amorphous form of InGaZnO4, Ga atom (neighbours O at 1.79, 1.80 and 1.90 Å; H at 1.62 Å; nearest metal Zn at 3.00 Å; 1.62 Å from the defect) at an O vacancy holding two H (charge 0; as two H on metals; the missing O was bonded to 2 Ga and 1 Zn; nearest metals Ga at 1.7 Å, Ga at 1.9 Å, Zn at 2.0 Å, Zn at 3.8 Å and In at 3.9 Å)
functional: r²SCAN
remark: such values missed their lab check; a learned potential made the glass; the sign means little, as η is near 1
⁷¹Ga quadrupole coupling C_Q (eQV_zz/h): 17.1 MHz
electric field gradient asymmetry parameter: 0.97